Calculated properties

Compound  Symmetry  System  Method  Remark  Result
Pd6Pt2In  Immm  -  vdW-DF-C09  -  computed energy band gap 0.00 eV
ordered InSe0.75S0.25  Pmm2  Sn substituting for In (site 4 of 4), site fraction 1/16  rVV10  doubtful: the moment doesn't fit the electron count, so bands are partly filled on this k-mesh  total spin moment m_s of the cell 0.556 μB; largest single-site spin moment (m_max) 0.063 μB
Al2InTi3  P4/mmm  Nb substituting for Ti (next to 8 Al and 4 Ti), site fraction 1/12  HSE06 hybrid DFT  -  density of states within about 0.4 eV of the Fermi energy 0.520 states/eV per atom
(110) Co3ZrHf2 surface  P4/mmm  8.8 Å thick layer  rVV10  doubtful  magnetic moment per atom 0.07 μ_B/atom
strontium orthogermanate (Sr2GeO4)  Ama2  F substituting for O (site 1 of 3), site fraction 1/24  DFT (PBEsol)  -  a 7.846 Å; b-axis length 9.388 Å; c lattice constant 5.845 Å; relative change in mean atomic volume 0.576 %
Al12Ga3Zn  P4/mmm  Cd substituting for Al (site 3 of 5), site fraction 1/24  HSE06 hybrid DFT  -  substitutional energy 0.48 eV
Ga4CuPd3Y2  P-4m2  neutral Y-on-Pd antisite (4-fold site), 30 atoms per supercell  r2SCAN meta-GGA  -  average nearest-neighbor outward relaxation at the defect site 0.260 Å; maximum change in position of a host atom 0.300 Å
HfTa4VC4  P2/m  N substituting for C (next to 2 Hf, 3 Ta and 1 V), 1 in 16  r²SCAN+D3(BJ)-ATM  -  substitutional energy -1.23 eV